DFT results

W (110), bare, reaction [C6H5N]H* + Ru(EtCp)2 → [C6H5N]Ru(EtCp)* + EtCpH (Ru(EtCp)2 = bis(ethylcyclopentadienyl)ruthenium) at a full inhibitor layer of aniline (bound by aniline → C6H6N* + ½ H2; 2.7 per nm²), surface cell area 1.48 nm², p = 10 Pa by transition-state theory on rev-vdW-DF2//r²SCAN+rVV10 (remark: not checked against measurements; an upper limit; with estimated vibrations) -> log10 of the rate constant from the adsorbed state in s⁻¹ at 250 °C -16.8
Ru (10-10), bare, reaction HfCl4 → HfCl3* + Cl* at a full inhibitor layer of (dimethylamino)trimethylsilane (bound by SiMe3(NMe2) → SiC5H14N* + ½ H2; 2.2 per nm²), surface cell area 0.92 nm², p = 10 Pa by transition-state theory on optB88-vdW//r²SCAN+rVV10 (remark: not checked against measurements; from a constrained structure, not a true saddle; its electronic state is in doubt; r2SCAN+rVV10's magnetism here may be an artefact; the rate leaves out the wait in a deeper state, so may be far too fast; the top may be a constrained point on the way into the layer; with estimated vibrations) -> log10 of the rate constant from the adsorbed state in s⁻¹ at 250 °C 8.8
amorphous SiO2 with 4.1 OH per nm², reaction [C6H5O]* + HfCl4 → Cl* + [C6H5O]HfCl3 at a full inhibitor layer of phenol (bound by phenol + OH* → C6H5O* + H2O; 4.1 per nm²), less one molecule per cell,, 1.45 nm² cell, gas at 10 Pa by transition-state theory on optB88-vdW//r²SCAN+rVV10 (remark: not checked against measurements; an unconfirmed saddle; one patch of a glass that a learned potential made; the slab has a lower form; with estimated vibrations) -> log10 of the rate constant from the adsorbed state in s⁻¹ at 250 °C -0.9
amorphous HfO2 with 6.7 OH/nm², reaction O-[C3H9Si]* + InCp → O-In* + [C3H9Si]C5H5 (InCp = (cyclopentadienyl)indium) at a full inhibitor layer of (dimethylamino)trimethylsilane (bound by SiMe3(NMe2) + H* → SiC3H9* + C2H7N; 2.5 per nm²), less one molecule per cell,, surface cell area 1.19 nm², p = 10 Pa by transition-state theory on HSE06-D3(BJ)//r²SCAN+rVV10 (remark: not checked against measurements; one patch of a glass that a learned potential made; with estimated vibrations) -> log10 of the rate constant from the adsorbed state in s⁻¹ at 250 °C -13.7
Cu (111), bare, reaction Ru(tmm)(CO)3 → Ru(tmm)(CO)2* + CO* (Ru(tmm)(CO)3 = tricarbonyl(trimethylenemethane)ruthenium) at a full inhibitor layer of 1,2,4-triazole (bound by triazole → C2H2N3* + ½ H2; 5.4 per nm²), surface cell area 1.48 nm², p = 10 Pa by transition-state theory on rev-vdW-DF2//r²SCAN+rVV10 (remark: not checked against measurements; a spectator ligand has slipped on or left its metal; the inhibitors move aside, over an unknown barrier; with estimated vibrations) -> log10 of the rate constant from the adsorbed state in s⁻¹ at 250 °C -9.4
bare TiN(100) surface, reaction [C4H9S]* + MoO2Br2 → Br* + [C4H9S]MoO2Br at a full inhibitor layer of butanethiol (bound by BuSH → C4H9S* + ½ H2; 5.6 per nm²), surface cell area 1.78 nm², p = 10 Pa by transition-state theory on optB88-vdW//r²SCAN+rVV10 (remark: not checked against measurements; from a constrained structure, not a true saddle; the reference layer relaxed to a lower form; the top may be a constrained point on the way into the layer; with estimated vibrations) -> log10 of the rate constant from the adsorbed state in s⁻¹ at 400 °C -2.9
amorphous Al2O3 with 7.2 OH per nm², reaction MoF6 → MoF5* + F* at a full inhibitor layer of butylphosphonic acid (bound by BuPO3H2 + OH* → PC4H10O3* + H2O; 5.4 per nm²), 1.11 nm² cell, gas at 10 Pa by transition-state theory on optB88-vdW//r²SCAN+rVV10 (remark: not checked against measurements; from a constrained structure, not a true saddle; one patch of a glass that a learned potential made; the reference layer relaxed to a lower form; the slab has a lower form; with estimated vibrations) -> log10 of the rate constant from the adsorbed state in s⁻¹ at 400 °C -34.0
β-Si3N4(0001) with 6.0 OH and 6.0 NH per nm², carrying the product of O-H* + MoCp2H2 → O-MoH(C5H5)2* + H2, reaction MoH(C5H5)2* + H2 → MoH2(C5H5)* + CpH, surface cell area 1.50 nm², p = 10 Pa by transition-state theory on HSE06-D3(BJ)//r²SCAN+rVV10 (remark: not checked against measurements; the slab has a lower form; with estimated vibrations) -> log10 of the rate constant from the adsorbed state in s⁻¹ at 250 °C -10.4